DFT-r2SCAN run on tetragonal molybdenum disilicide (I4/mmm), C11b phase, under uniaxial compressive stress along [110] (remark: past the first instability in r2SCAN) finished: lowest elastic wave modulus when strained 16% in compression = 75.0 GPa
DFT (LDA) run on rutile cell of 8 TiO2 formula units in which silicon replaces 1 of the titanium atoms, film of Cm symmetry, (110) orientation, epitaxially clamped to IrO2, axes of the rutile aristotype, a ≤ b convention (remark: not checked against measurements; for one orientation of the dopants; the cell is polar, so this may be a frozen ferroelectric's response; undoped rutile TiO2 comes out much too soft; includes local shifts around the defects) finished: P_ion (formal charges) = 48.3 μC/cm²
harmonic transition-state theory on RPBE//rev-vdW-DF2 run on the reaction CNH2* → CNH* + H* on Mo/N-terminated β-Mo2N(001) (remark: the program warned about an electronic state) finished: log₁₀(k_−1/s⁻¹), reverse step, per site with θ = 1 for each reacting adsorbate, T = 300 °C = 2.6
transition-state theory on optB88-vdW//r²SCAN+rVV10 run on bare ruthenium(0001), reaction PC4H11O3* + PC4H10O3* → P2C8H19O5* + H2O* at a full inhibitor layer of butylphosphonic acid (bound by BuPO3H2 → PC4H10O3* + ½ H2; 5.7 per nm²), 1.57 nm² periodic slab model (remark: r2SCAN+rVV10 missed its lab check on layers' densities and losses; a lower path may exist; faster ways of decomposing weren't searched; other bonds change too; the product can fall back, so it assumes a further step that takes 1 s; the products may lie far above their lowest places) finished: log10 of the net turnover frequency in s⁻¹ at 150 °C, neglecting competing reactions = -12.7, log10 of the net turnover frequency in s⁻¹ at 250 °C, neglecting competing reactions = -10.2, log10 of the net turnover frequency in s⁻¹ at 350 °C, neglecting competing reactions = -8.5, log10 of the net turnover frequency in s⁻¹ at 450 °C, neglecting competing reactions = -7.3
HSE06 on r²SCAN geometries run on a-InGaZnO (In:Ga:Zn = 2:3:1), In atom (bonded to 6 O; 3.59 Å from the defect) at an O vacancy holding two H (charge +2; as one H on metal and a hydroxyl; the missing O was bonded to 1 In and 2 Ga; nearest metals Ga at 2.0 Å, In at 2.0 Å, Ga at 2.5 Å, Zn at 3.5 Å and Ga at 3.5 Å) (remark: such values missed their lab check, which had only other elements; a learned potential made the glass; the sign means little, as η is near 1) finished: C_Q(¹¹⁵In) = -113 MHz
DFT-r2SCAN run on amorphous In2O3, In atom (bonded to 5 O; 3.18 Å from the defect) at an O vacancy (charge +2; the missing O was bonded to 3 In; nearest metals In at 2.2 Å, In at 2.4 Å, In at 2.6 Å, In at 3.2 Å and In at 3.6 Å) (remark: not checked against measurements; a learned potential made the glass; without the cell's charged background, about 0.2 eV higher per unit of positive charge; with the core hole its sign may differ) finished: initial-state In 1s core-level binding energy shift relative to the In average in the defect-free film = 0.33 eV, initial-state indium 1s core-electron binding energy minus that of the same atom without the defect = 0.05 eV
PBEsol on r²SCAN geometries run on Ta (Im-3m), Ta vacancy at the top of the slip by 1/2[1-11] on (110) (remark: not checked against measurements) finished: segregation energy at the site closest to the fault plane (negative = bound) = -0.617 eV
rev-vdW-DF2 run on CH2F2* → CHF2* + H* on Ir(211) (remark: not checked against measurements) finished: ΔE_rxn (species adsorbed separately) = -0.87 eV
r²SCAN+rVV10 run on clean (11-20) AlN, reaction GaCH3(g) → GaCH3* (adsorption of a growth species), computational cell spanning 1.07 nm^2 (remark: not checked against measurements) finished: adsorption energy (negative if bound) = -2.57 eV
DD-r²SCAN run on monoclinic hafnium oxide, Ru interstitial, minimum-energy configuration at every charge state (remark: not checked against measurements) finished: ΔV_rel (q = +1, EF = EV) = 9.4 Å³, relaxation volume in charge state +1 with the Fermi level at the conduction band minimum = 10.6 Å³
rev-vdW-DF2//r²SCAN+rVV10 run on bare W(110), bis(acetylacetonato)dioxomolybdenum adsorbed, 1.48 nm² cell (remark: this method missed its lab check on desorption; the adsorbed molecule has a nearly broken bond) finished: non-dissociative adsorption energy (negative if bound) = -5.32 eV
r²SCAN+rVV10 run on a-Ta2O5 (4.7 OH/nm²), Hf(NO3)4 adsorbed, 1.27 nm² periodic slab model (remark: one patch of a glass that a learned potential made; the slab has a lower form) finished: nearest-neighbour distance from the molecule's Hf to surface O = 2.06 angstrom, nearest-neighbour distance from the molecule's O to surface H = 1.75 angstrom, largest Hf-O bond stretch on adsorption = 8 %, sum of the Bader net atomic charges over the adsorbed molecule = -0.16 e
DFT-r2SCAN run on beta-silicon nitride (P6_3/m), Sb on the N site, charge -2, on the N site with 3 Si at 1.73 to 1.74 Å, atom: Si with 2 N at 1.74 to 1.80 Å, 1 Sb at 2.37 Å and 1 Si at 2.43 Å, 1.6 Å from the defect finished: ground-state q_Bader(Si) = 1.46 e, defect-induced change in the Bader charge on silicon = -1.62 e
r²SCAN+rVV10 run on sphalerite-structure ZnO:(Li,In) with 4.17 at.% Li and 4.17 at.% In relative to all cations, fully relaxed, single Zn44Li2In2O48 SQS finished: mean net Bader charge of Zn = 1.28 e, mean net Bader charge of In = 1.81 e, mean net Bader charge of Li = 0.89 e, mean net Bader charge of O = -1.28 e
rev-vdW-DF2 run on Ir(PF3)* → Ir* + PF3* on the Si-terminated IrSi(011) surface (b < a < c) (remark: this method missed its lab check) finished: activation energy (Ea) relative to the adsorbed reactant state = 1.81 eV
HSE06 (partly with r²SCAN force constants) + T-matrix and Boltzmann transport run on corundum (alumina), Br on the O site, +1 charge state, 1 × 10²⁰ defects per cm³, excluding scattering by free carriers, isotropic average (remark: the same calculation in r2SCAN missed its lab check on dopants that give free carriers; the defect's scattering is probably a little low) finished: κ_lat at 300 K with the defect modeled as a pure force-constant perturbation = 30.7 W/m-K